DFT results

compound  space group  system  theory  remark  result
NaAgZnSnS4  No. 82  +3% equibiaxial strain in (100)  DD-r2SCANH  -  calculated smallest direct gap 2.335 eV
Na3BrI2  Cm  -  MACE-MPA-0 (machine-learned potential)  -  mean atomic volume 42.5 A^3/atom
TiCoAgAl  I-4m2  -  hybrid DFT (HSE06)  doubtful: the cell is unstable against strain in DFT  elastic constant C11 -130.4 GPa; elastic constant C12 441.9 GPa; elastic constant C13 130.8 GPa; elastic constant C33 180.8 GPa; elastic constant C44 16.80 GPa
TaWMo4CoIr  No. 25  -  DFT (r2SCAN)  -  enthalpy of formation -0.03 eV per atom
La2PbI2  No. 166  -  PBEsol+D3(BJ)  -  calculated smallest direct gap 0.380 eV
body-centered cubic elemental rhodium  -  -  DFT (LDA)  doubtful  average DOS within approximately ±0.2 eV of the Fermi level 2.189 states/eV per atom; maximum local spin moment 0.321 μB
HgCd4Se2Te3  No. 160  -  DFT (r2SCAN)  -  mean atomic volume 32.7 A^3/atom
KAg3ZrSe2S2  Cmm2  +1% biaxial strain in the (001) plane  AM05  -  calculated E_gap 1.39 eV
Ca3Ag2Sn2As4  No. 164  +1% equibiaxial strain in (0001)  vdW-DF3-opt2  -  average DOS within approximately ±0.4 eV of the Fermi level 0.154 states/eV per atom
LiOsAs2O6  No. 146  -  SevenNet-0 (machine-learned potential)  without LO-TO splitting  maximum zone-center phonon frequency (no LO-TO splitting) 674 cm^-1
C22H17N  No. 5  at 1 gigapascals  TPSSh  -  calculated smallest direct gap 3.533 eV
Cs6AgAuS2  No. 187  -  DFT-PBEsol  -  enthalpy of formation -0.50 eV per atom